Calculated properties

[PBEsol] Ni2Ga2Ge in P-3m1: total magnetic moment per atom = 0.00 μ_B/atom
[r2SCAN+rVV10] PbGeO4 in I4_1/a: atomic volume = 11.2 Å³/atom
[the RPA on formation and cohesion (on r2SCAN's orbitals)] Cd2TiO4 in Fd-3m (remark: from hcp Ti): RPA-calculated E_form = -2.06 eV/atom
[r2SCAN] YAuO2 in R-3m: bulk modulus = 125 GPa
[G0W0@r2SCAN] Sc3GaO6 in R-3: bandgap calculated with G0W0 = 7.10 eV
[r2SCAN+rVV10] CaMn2Bi2 in P2_1/m: calculated VBM–CBM gap = 0.15 eV
[r2SCAN+rVV10] Ti6Pd7Al16 in Fm-3m, (100) face: vacuum work function = 4.54 eV
[band alignment in G0W0 (on r2SCAN's bands)] hexagonal elpasolite Cs2NaGaF6, (01-12) face: ionisation energy of the most stable surface (G₀W₀) = 9.79 eV, E_vac − E_CBM (G0W0, most stable face) = -1.31 eV
[r2SCAN] Ca2Nd2FeNb3O14 in P2/c, interstitial H (remark: may include the filling of a band): Eb of one added H atom = -0.33 eV
[r2SCAN+U] HgZn8Fe3(PO4)8 in P-1: modulus of rigidity (G) = 27 GPa, elastic modulus = 74 GPa
[r2SCAN] Ag3CuS2 in I41/a, (101) surface (remark: perhaps lowered by a distortion): E_surf = 0.40 J/m^2
[r2SCAN] Bi2Ir2O7 pyrochlore, (111) face: E_surf = 1.16 J/m^2
[r2SCAN] CoSi26C27 in F-43m: total magnetic moment per atom = 0.02 μ_B/atom
[r2SCAN] B2 YZn, (111) face: E_surf = 1.29 J/m^2
[r2SCAN] Zr4N3 in C2/m: atomic volume = 13.9 Å³/atom
[r2SCAN] TiVTc2 in Fm-3m: atomic volume = 14.1 Å³/atom